LaSb (space group P4/mmm) / rSCAN (remark: doubtful) / DOS near EF (about ±0.2 eV) 0.404 states/eV per atom / mean carrier speed at the Fermi energy 3.825 10⁵ m/s